DFT results

| Formula | Space group | System | Method | Result |
|---|---|---|---|---|
| Rb2Ba2Te3 | I213 | - | r2SCAN+rVV10 | magnetic moment 0.00 μ_B/atom |
| Ni2Zn3Si | Fd-3m | (111) surface, slab: large | DFT (r2SCAN) | H adsorption energy (r2SCAN) -0.62 eV; S adsorption energy (r2SCAN) -2.18 eV; r2SCAN-calculated ΔΔE_ads(H − S) 1.55 eV |